* Li$_2$HgBr$_4$ (I-42m), pressure: 1 GPa: M06 computed band gap 4.2 eV